According to r2SCAN+rVV10, the reaction O-H* + O-InCl2* → (O)2InCl* + HCl (later ligand exchange; following O-H* + InCl3 → O-InCl2* + HCl; the grafted In is bonded to one O and one OH of the surface) on amorphous SiO2 with 4.1 OH per nm² (1.45 nm² cell) (remark: this method missed its lab check on barriers; may be largely strain; one patch of a glass that a learned potential made; the saddle may be that of another motion) has an activation energy of 1.43 eV, a back-reaction barrier from the surface-bound products of 0.09 eV and a maximum rise in energy from any state to a later one on the full reaction and desorption profile of 1.61 eV.
At the r2SCAN molecular dynamics level, the recoil ejection of Cl from the surface of aminated monoclinic HfO2(001), with 3.8 bridging NH2 and 3.8 bridging OH per nm², then modified (added HCl: 1.9 per nm²) (kick along the outward normal to the Cl atom, which has 2 Cl-Hf bonds to the surface and lies 0.96 Å below the highest atom, 1.06 nm² cell at 0 K) (remark: not checked against measurements) shows an outward E_kin of Cl after escape (estimate for 7.359 eV recoil) of 0.42 eV and an outward E_kin of Cl after escape (estimate for 8.031 eV recoil) of 1.13 eV.